Computed values

optB88-vdW run on ZrHfCo4Si4 in C2/m, +2% (100) biaxial strain finished: density of states within about 0.2 eV of the Fermi energy = 0.625 states/eV per atom